First-principles data

Within detailed balance with unit sticking on r²SCAN+rVV10//rev-vdW-DF2, SiF4 adsorbed on Mo(321) (remark: the same calculation in rev-vdW-DF2 missed its lab check on binding energies) is found to have a log10 k_des (s⁻¹) at 200 °C of 10.7, a log10 k_des (s⁻¹) at 300 °C of 11.3 and a log10 k_des (s⁻¹) at 400 °C of 11.7. Bis(ethylcyclopentadienyl)ruthenium adsorbed on a full inhibitor layer of acetylacetone (enol) (bound by Hacac → C5H7O2* + ½ H2; 2.5 per nm²) on bare Ru(0001) surface (1.57 nm² supercell, gas pressure 10 Pa) was studied in transition-state theory on r²SCAN+rVV10 (remark: not checked against measurements; with estimated vibrations), where its common logarithm of the fraction of sites occupied by the intact molecule at equilibrium at 250 °C, disregarding reactions equals -6.1. the sublimation 1/2 Al2(StBu)6(s) → AlC12H27S3(g) (molecular crystal, space group P-1, 1 formula unit per primitive cell, an ordered model of a disordered crystal) was studied in r²SCAN+rVV10//rev-vdW-DF2 (remark: the same calculation in rev-vdW-DF2 missed its lab check on differences between like compounds), where its static sublimation energy without vibrational contributions equals 176.2 kJ mol⁻¹ and its approximate solid-to-gas enthalpy change at 298 K (static energy change − 2RT) equals 171.3 kJ mol⁻¹. The reaction SiH2I2(g) → SiH2I* + I* (dissociative adsorption) at two bonded surface atoms (bare Si and bare Si) on H-covered Si(110) surface, apart from the reacting sites (1.25 nm² surface cell) was studied in HSE06-D3(BJ)//r²SCAN+rVV10 with a ωB97M-V cluster correction (remark: not checked against measurements), where its E_ads before reaction (negative = bound) equals -0.78 eV and its reaction energy from separated reactants to product equals -2.90 eV.